| Compound | Symmetry | Case | Theory | Result |
|---|---|---|---|---|
| Al3 Cu2 Ru1(101) surface | No. 123 | 14.2 Å slab | HSE12s | density of states within about 0.2 eV of the Fermi energy 0.223 states/eV per atom |
| Al6 Os1 Re1 U4(10-10) surface | No. 164 | 4.5 Å slab | PBEsol | density of states within about 0.2 eV of the Fermi energy 1.586 states/eV per atom; spin polarization near the Fermi level 29.50 %; largest on-site spin moment 1.049 μB |
| Pt3Pd2 | I4/mmm | (110) surface, 5.8 Å film | HSE06 | density of states within about 0.2 eV of the Fermi energy 0.988 states/eV per atom |
| Rh2In2Sn | P-3m1 | - | PBEsol | density of states within about 0.2 eV of the Fermi energy 0.436 states/eV per atom; arithmetic mean of the Voigt and Reuss shear moduli 53.75 GPa; Young's modulus (Voigt–Reuss–Hill average) 142.6 GPa; elastic constant C11 206.0 GPa; elastic constant C12 105.1 GPa; elastic constant C13 96.47 GPa |